At the r2SCAN level, an N dangling bond (backed by two Ga and one Al) with O in place of the N near the interface of Al2O3 on Al0.25Ga0.75N(0001) (interface 2 (Al₂O₃ on N-polar Al₀.₂₅Ga₀.₇₅N(0001̄)), 1.3 Å into the Al₀.₂₅Ga₀.₇₅N) (remark: one site in one model; shallow levels aren't counted) shows a stable charge state across the Al₀.₂₅Ga₀.₇₅N band gap of 0.00 e. At the HISS level, a Ga dangling bond (backed by three N) with added F near the interface of SiO2 on the polar faces of Al0.25Ga0.75N (0.6 Å into the Al0.25Ga0.75N from interface 1, the metal face, (0001), of Al0.25Ga0.75N against SiO2) (remark: one site in one model; shallow levels aren't counted; a lower structure may be missing; the passivant also bonds to other atoms) shows a stable charge state across the Al₀.₂₅Ga₀.₇₅N band gap of 0.00 e.